According to optB88-vdW//rev-vdW-DF2, the dissociation of adsorbed cyclo[CH(SiH₂)CHCHCHCH] into adsorbed Cp and SiH₂ on the Si-terminated HfSi(210) surface (lattice parameters b < c < a) (remark: not checked against measurements) has a reaction energy (each species adsorbed separately) of -0.82 eV.
At the r2SCAN ΔSCF level, a Ga atom (neighbours O at 1.80, 1.84, 1.87 and 1.98 Å; nearest metal Zn at 2.89 Å) in amorphous In-Ga-Zn-O (In:Ga:Zn = 2:1:2) (defect-free, quenched sample 6) (remark: not checked against measurements; a learned potential made the glass) shows a core-level Ga 2p binding-energy shift (relative to its element's mean in the defect-free film) of 0.16 eV.
According to RPBE//rev-vdW-DF2, the reaction Co(iPr-amd)2(g) + 5 SiH2Cl2(g) → CoSi2(s) + 3 SiCl2(g) + 6 C2H2(g) + 4 HCN(g) + 12 H2(g) + 4 HCl(g) (iPr-amd: N,N'-diisopropylacetamidinate) (remark: this method missed its lab check, putting depositions too far uphill) has an electronic reaction energy of 27.20 eV, a reaction free energy with each gas at 1 bar (200 °C) of 8.36 eV, a reaction free energy with each gas at 1 bar (300 °C) of 5.10 eV and a reaction free energy with each gas at 1 bar (400 °C) of 1.80 eV.
At the rev-vdW-DF2 level, the GaSe-type Ga₂SSe bilayer (upper layer S-Ga-Ga-Se, lower layer Se-Ga-Ga-S, from the bottom) sliding from AbbA BccB to AbbA CaaC stacking (sites lettered from the bottom, anions in capitals) (remark: not checked against measurements) shows a lattice constant (fixed at the lone layer's) of 3.693 Å, a change in the electrostatic potential step (vacuum above minus below) of 17.4 mV, a switchable 2D polarization (half the magnitude of the change in the vertical dipole per area) of 0.077 pC/m, a 2D elastic constant C11 of one layer of 78.3 N/m and a 2D elastic constant C12 of one layer of 17.7 N/m.
At the r2SCAN+rVV10 level, the removal of one surface atom as TiCl4(g) on SrTiO₃(001) (tetragonal, SrO-terminated), starting from the bare surface, with 5.0 O per square nanometre exchanged for 2 Cl apiece (1.21 nm² cell) (remark: not checked against measurements; a rebuilt layer, which a real surface needn't reach; an upper bound) shows a removal energy (at the easiest site found, with any ligands taken from the surface) of 7.76 eV.
At the r2SCAN with a full core hole level, an O atom (neighbours Ga at 1.84 Å (which has 4 O), Ga at 1.95 Å (4 O), Ga at 2.09 Å (4 O); 1.99 Å from the defect) at an O vacancy (charge +2; the missing O was bonded to 3 Ga; nearest metals Ga at 1.7 Å, Ga at 2.4 Å, Ga at 2.7 Å, Ga at 2.9 Å and Ga at 3.2 Å) in amorphous GaZnO_x (Ga/Zn = 5/1) (1 eV broadening, energy scale calibrated to ZnO's measured peak) (remark: such values missed their lab check; a learned potential made the glass) shows an onset of the O K-edge absorption (where the cross-section reaches 0.25 Mb) of 532.38 eV, a centroid of the O K-edge absorption (over 528 to 548 eV) of 538.32 eV, a peak energy of the O K-edge absorption (1st of 4 peaks) of 533.5 eV, a peak energy of the O K-edge absorption (2nd of 4 peaks) of 534.7 eV, a peak energy of the O K-edge absorption (3rd of 4 peaks) of 537.3 eV and a peak energy of the O K-edge absorption (4th of 4 peaks) of 540.9 eV.
At the r2SCAN ΔSCF level, an O atom (of a hydroxyl; neighbours In at 2.23 Å (which has 6 O), In at 2.26 Å (6 O), In at 2.48 Å (6 O); H at 0.977 Å; 0.98 Å from the defect) at interstitial H (charge -1; as a hydroxyl; nearest metals In at 2.4 Å, In at 2.7 Å, In at 2.8 Å, Ga at 2.9 Å and In at 3.4 Å) in amorphous In-Ga-Zn oxide (In:Ga:Zn = 10:1:1) (remark: a learned potential made the glass; the structure isn't a minimum in HSE06; it may ionize in a larger cell; metals trap two of the electrons, and in HSE06 such forms are almost never as stable as charge +1; includes a lasting rearrangement of the glass; without the cell's charged background, about 0.2 eV higher per unit of positive charge) shows a core-level O 1s binding-energy shift (relative to its element's mean in the defect-free film) of 1.54 eV.
At the r2SCAN+rVV10//rev-vdW-DF2 level, the surface reaction HCOOH_ads → HCOO_ads + H_ads on single-crystal Rh(100) (remark: the same calculation in rev-vdW-DF2 missed its lab check) shows an activation barrier from the adsorbed reactant of 0.41 eV and an energy of the transition state relative to the gas-phase reactant of -0.57 eV.
At the r2SCAN+rVV10 on r2SCAN geometries level, amorphous Ta₂O₅ with one added Ni atom (mean over cells' lowest sites) (remark: not checked against measurements; a learned potential made the glass) shows a transition level above valence band (+3/+2) of 0.58 eV, a transition level above valence band (+2/+1) of 2.74 eV and a transition level above valence band (+1/0) of 3.10 eV.
According to HSE06+D3(BJ)//r2SCAN+rVV10, the Mg_n cluster (n = 4) adsorbed on a 1T-phase PtSe₂ monolayer (lowest form found, unreacted with the surface) (remark: the same calculation in r2SCAN+rVV10 missed its lab check; rests on an intact structure that is metastable against reacting with the surface; the program warned about an electronic state; the flat form isn't level) has a binding energy per atom against isolated adatoms (positive if bound) of 0.29 eV, a binding energy per atom against free atoms (positive if bound) of 1.20 eV and an energy to split into adsorbed clusters of 2 and 2 atoms of 0.95 eV.
At the GGA-PBEsol level, Pca2₁ Hf₀.₅Zr₀.₅O₂ with Y on 6.25% and Ta on 6.25% of the cation sites ((001) film at +2% biaxial strain, one quasi-random Hf14Zr14Y2Ta2O64 cell, uniform polarization reversal with the polar and spacer layers swapping roles) (remark: the same calculation in r2SCAN+rVV10 missed its lab check; real films switch at far lower fields) shows an intrinsic coercive field from the path's steepest slope (forward) of 28.7 MV/cm and an intrinsic coercive field from the path's steepest slope (backward) of 26.0 MV/cm.
According to HSE, interstitial H in amorphous In2O3 (in cells of 150 atoms) (150-atom sample no. 3, Fermi level at the conduction band minimum, against ½H2) (remark: a learned potential made the glass; the activation energy is too high, to judge by measurements on In-Ga-Zn oxides) has a lowest formation energy plus long-range migration barrier (charge +1) of -0.39 eV.